Calculated properties

Crystal	Symmetry	Case	Theory	Remark	Result
monoclinic hafnium oxide	P2_1/c	Zr substituting for Hf next to La substituting for Hf, charge +2, spin 3/2, about C1 symmetry, nucleus: Zr with 7 O at 2.05 to 2.19 Å, part of the defect, 7.86 Å from the atom with the most spin	HSE06	the isotropic part is numerically unsure by about 3 MHz; the isotropic part lacks core polarization	smallest-magnitude principal value of the ⁹¹Zr hyperfine tensor 4.11 MHz; zirconium-91 principal hyperfine coupling (intermediate in magnitude) 4.80 MHz; A(⁹¹Zr) principal value (largest in magnitude) 4.87 MHz
OsAl	Pm-3m	Sc on Al's site	PBEsol on r2SCAN geometries	not checked against measurements	defect formation energy of dissolved Sc, chemical potentials fixed by bulk Sc and bulk Al 0.15 eV
Cs single atom + V_Te(top) + V_Te(bottom), same column, in free-standing 1H-MoTe2 monolayer	-	where it lands	r2SCAN+rVV10	this method missed its lab check	vertical distance from the sheet midplane 3.86 Å
ordered GeSe0.75S0.25	P-1	Re substituting for Ge, an ordered alloy, on the 2i site with 1 S + 2 Se neighbours at a mean 2.53 Å, with the pure elements as reservoirs	r2SCAN+rVV10 with HSE06 band edges	not checked against measurements	defect formation energy at mid-gap 1.77 eV; lowest-formation-energy charge state at midgap -1 e
zinc-blende Si0.5Ge0.5	-	Si-site vacancy next to P substituting for Ge, an ordered alloy, net spin 1 μB at charge 0 and 2 μB at charge -1	DD-r2SCAN	the spin is unsure; such values missed their lab check	vertical emission energy for radiative electron capture at charge state 0 0.53 eV; E_abs for electron photoemission to the conduction band from q = -1 (vertical) 0.80 eV; Eem^vert (h⁺ capture, initial q = -1) 0.29 eV; vertical valence-band-to-defect transition energy, initial charge 0 0.57 eV
clean amorphous Al2O3	-	surface O atom (bonded to 2 Al; 2.8 Å below the adsorbate-free surface's top heavy atom) beside intact adsorbed RuCp2, coverage 0.90 per nm²	r2SCAN ΔSCF on r2SCAN+rVV10 geometries	its lab check passed, but had no case like this; one small patch, and a learned potential made the glass; a bond of the surface opens	binding energy Eb of the oxygen 1s level with respect to the vacuum level of the surface without adsorbates (calibrated to one measured line) 536.11 eV; EB(O 1s) − EB(substrate O 1s) -0.76 eV; initial-state O 1s chemical shift referenced to the substrate signal -0.50 eV; final-state relaxation term in BE(O 1s) − BE(substrate O 1s) -0.26 eV
O2_ad on the rhodium (211) facet already bearing Cp ligands at a surface density of 1.7 nm⁻²	-	1.78 nm² cell	optB88-vdW//rev-vdW-DF2	the same calculation in rev-vdW-DF2 missed its lab check on clean surfaces; it may split as it lands; the search may have missed a lower arrangement of the layer	surface binding energy of the adsorbate, Eb (negative if bound) -2.42 eV
clean TiN(100) slab	-	surface Ti atom (bonded to 5 N, and to I of the adsorbate; 0.1 Å below the adsorbate-free surface's top heavy atom) beside intact adsorbed HI, coverage 0.86 per nm²	RPBE ΔSCF on r2SCAN+rVV10 geometries	its lab check passed, but had no case like this; at best metastable, as a reacted form is lower	EB(Ti 2p3/2) − EB(substrate Ti 2p3/2) 0.04 eV
amorphous SiO2 with 4.1 OH/nm²	-	band of the bend of OH bonded to Si (mixed with the Si-O stretch of OH bonded to Si; the lower in wavenumber of 2 such; 2 modes per cell) at the reacting site after the step O-H* + (O)2Hf(C5H5)(NMe2)* → (O)3Hf(C5H5)* + HNMe2 (earlier: HfCp(NMe2)3 binds at O-H and loses NMe2 as HNMe2, then the grafted group loses NMe2 as HNMe2 to another O-H), 1.5 nm² cell	r2SCAN+rVV10	not checked against measurements; one small patch, and a learned potential made the glass; the product may have lower forms	infrared intensity I⊥ (per cell, field perpendicular to the surface plane) 60 km/mol
Fd-3m Si_(1−x)Zn_x with x = 1.56% (7.7×10²⁰ substitutional Zn atoms per cm³)	-	periodic array of neutral dopants, at the undoped r2SCAN lattice, no spin-orbit coupling	LAK on r2SCAN geometries	not checked against measurements; its carriers are neither clearly free nor bound; the valence band edge is ill-defined	computed center of gravity of the minority-spin in-gap impurity band relative to the valence-band maximum 0.14 eV; computed minimum energy E_min of the impurity-derived minority-spin gap states (vs. VBM) -0.05 eV; computed upper edge of the minority-spin impurity band in the gap, measured from the valence band maximum 0.39 eV; occupied fraction of the minority-spin impurity band in the gap 30 %; percentage zinc character of the dopant-induced in-gap band in the minority spin channel 16 %; fraction of the minority-spin in-gap impurity band localized on the nearest neighbors of Zn 28 %
c-boron nitride	-	Si substituting for B next to S substituting for N, in its lowest form at each charge	HSE06	the pair may not be bound; not checked against measurements	lowest principal elastic dipole moment at charge +1 and EF = Ev (positive sign: defect expands the lattice) 36.4 eV; intermediate principal double-force moment of the defect (elastic dipole, positive = expansive), charge +1, Fermi level at the top of the valence band 45.4 eV; elastic dipole tensor, max. principal value (q = +1, EF at VBM, > 0 for expansion) 45.4 eV
4H-silicon carbide	-	Ga substituting for Si next to B substituting for C, in its lowest form at each charge	HSE06	the pair may not be bound; not checked against measurements	relaxation volume (charge state -2, electron reservoir at the VBM) 9.8 Å³; relaxation volume in charge state -2 with the Fermi level at the conduction band minimum 9.0 Å³; linear strain dependence of the formation energy under in-plane biaxial tension on (001), defect charge -2, Fermi level pinned at the valence band edge -190 meV/%; lowest slope of formation energy vs. tensile strain among defect orientations, uniaxial stress along [100], charge -2, Fermi level at the valence band maximum -80 meV/%; upper limit over orientations of the formation energy vs. tensile strain slope, uniaxial stress along [100], charge -2, Fermi energy at the valence band edge -73 meV/%
N diffusion along the (11-24)[1-100] symmetric tilt grain boundary in hcp Ru	-	-	PBEsol	the same calculation in r2SCAN missed its lab check	sum of migration energy along [1-100] and any defect formation energy 1.74 eV; sum of migration energy along [22-4-3] and any defect formation energy 1.41 eV; minimum activation energy over directions, referenced to bulk diffusion 0.35 eV; ΔQ + E_seg for the direction of lowest activation energy, with ΔQ = Qgb − Q_bulk -1.49 eV
solid Hf2(C6H15NSi)2(NMe2)4 (C6H15NSi has SMILES CC[Si]([N-2])(CC)CC)	-	molecular crystal, space group P21/c, 2 formula units per primitive cell, hypothetical packing copied from the Ti analogue	rev-vdW-DF2	-	mass per unit volume 1.681 g/cm³; unit-cell length along the unique axis 12.835 Å; lowest optical phonon frequency at Γ 24 1/cm
reaction Cu(iPr-amd)* + H* → Cu* + HiPr-amd* on Al-terminated θ-CuAl2(001) precovered with 16.4 H per nm²	-	1.83 nm² cell, HiPr-amd: N,N'-diisopropylacetamidine, iPr-amd: N,N'-diisopropylacetamidinate	harmonic transition-state theory on RPBE//rev-vdW-DF2	the surface itself rearranges; the layer rearranges into a higher form than its reference, and a lower one may exist; the barrier may be too high, as the path starts above the reactants' lowest state; may include a further rebuilding of the surface; the barrier may be too low, as DFT didn't follow the whole path; may be too fast, as any rise to the separated fragments isn't counted	log10(kf/s⁻¹) at 200 °C, per site at unit coverages -10.2; log10(kf/s⁻¹) at 300 °C, per site at unit coverages -6.0; log10(kf/s⁻¹) at 400 °C, per site at unit coverages -3.1
N on O's site near the interface of SiO2 on Si(001)	-	0.5 Å into the amorphous SiO2 from interface 2, at a site bonded to 2 Si	HSE06	one site in one model	net spin polarization N↑ − N↓ in charge state -1 0.00 μ_B; shortest bond length of the N atom, to Si, charge state -1 1.631 Å; IAO charge of the N atom, charge state -1 -1.18 e